First-principles data

At the PBEsol (partly with r²SCAN force constants) + T-matrix and Boltzmann transport level, the point defect Sn_{C} in 4H-SiC (polytype 4H, site C_h, q = +2, N_def = 1E20 cm^-3, carrier scattering excluded) (remark: the same calculation in r2SCAN missed its lab check on dopants that give free carriers; the defect's scattering is probably a little low; rough, as its electronic state depends on the k-points; the force constants are rough; sensitive to a small gap between the defect's levels) shows a mean phonon-defect scattering rate τ⁻¹ at 2 THz from the force-constant perturbation VK alone of 2.8 ns⁻¹, a mean phonon-defect scattering rate τ⁻¹ at 3 THz from the force-constant perturbation VK alone of 19 ns⁻¹, a mean phonon-defect scattering rate τ⁻¹ at 4 THz from the force-constant perturbation VK alone of 93 ns⁻¹, a mean phonon-defect scattering rate τ⁻¹ at 6 THz from the force-constant perturbation VK alone of 300 ns⁻¹, a mean phonon-defect scattering rate τ⁻¹ at 8 THz from the force-constant perturbation VK alone of 190 ns⁻¹ and a mean phonon-defect scattering rate τ⁻¹ at 12 THz from the force-constant perturbation VK alone of 140 ns⁻¹.